DFT results

formula & space group & system & theory & E$_{vac}$ − E$_{VBM}$ [eV] \\
\hline
O6 Po1 Pt1 Sr1 (11$\bar{2}$0) surface & #149 & 10.8 Å thick film & rMS-RPBEl & 5.71 \\
α-elemental boron (10$\bar{1}$1) surface & - & 4.0 Å thick film & HSE06 hybrid DFT & 5.40 \\
Ga2 Sn1 Te1 (1 1 0) surface & #122 & 13.1 Å thick film & r2SCAN meta-GGA & 4.62 \\
ordered In$_{0.8}$Ga$_{0.2}$As$_{0.8}$Sb$_{0.2}$ (0 1 0) surface & #8 & 6.5 Å thick film & DFT-LDA & 5.01 \\